When an O atom (neighbours Ga at 1.80 Å (which has 4 O), Zn at 1.94 Å (4 O), Zn at 1.96 Å (4 O); 2.43 Å from the defect) at interstitial H (charge 0; as H on metal; nearest metals Zn at 1.8 Å, Ga at 2.3 Å, Zn at 2.4 Å, Ga at 2.5 Å and Ga at 3.3 Å) in amorphous InGaZnO4 (cooled at 270 K/ps) is calculated with DFT-r2SCAN (remark: a learned potential made the glass; the structure isn't a minimum in HSE06; this form is never the stable one in HSE06), the s-orbital spin population in the atom's PAW sphere is 0.004 electrons and the on-site p spin magnetisation within the PAW radius is 0.076 electrons.